{"compound": "Al (aluminum)", "space_group": "Fm-3m", "system": "kink in a densely packed, square-faceted step of type A on the (111) facet, using the kinked (659) surface without reconstruction, kink separation 9.9 Å, terraces of width 9.4 Å", "method": "RPBE on rescaled PBEsol geometries", "remark": "the same calculation in r2SCAN+rVV10 missed its lab check; not converged with the slab's thickness or the k-mesh", "kink creation energy [meV]": 52, "estimated mean separation of thermally excited kinks (25 °C, independent-kink approximation) [nm]": 1.4, "estimated mean separation of thermally excited kinks (200 °C, independent-kink approximation) [nm]": 0.80, "estimated mean separation of thermally excited kinks (400 °C, independent-kink approximation) [nm]": 0.63}